We ran HISS on a (010)-oriented In3GaP3Sb surface (space group Amm2) (20.9 Å film) and found that its calculated band gap is 1.0 eV.

We ran PBEsol on a (001)-oriented η-AuSn4 surface (space group Ccce) (6.5 Å film) and found that its surface energy is 0.6 J/m2.

We ran LDA on Sc2Bi3SbTe9 (space group Cm) (remark: doubtful: it includes the strain energy of another functional's geometry) and found that its energy of formation is -0.5 eV/atom.

We ran r²SCAN on neutral interstitial oxygen in NaSrTa2O6 (space group Cmmm) (30-atom cell, from the pure elements) and found that its defect formation energy is -1.1 eV.